Calculated properties

Y2Sc2GaN5 in R3m; PET-OMAD-S (machine-learned potential); B0 185 GPa
MgZnSe2 in Pmc21; MACE-MPA-0 (machine-learned potential); B0 49 GPa
Sc2GeSiO7 in Cm; MACE-MPA-0 (machine-learned potential); B0 148 GPa
wurtzite ZnSe in P63mc; MACE-MPA-0+D3(BJ) (machine-learned potential); B0 67 GPa [lab value: ZnSe (zincblende, F-43m): bulk modulus = 62 GPa (ultrasonic)]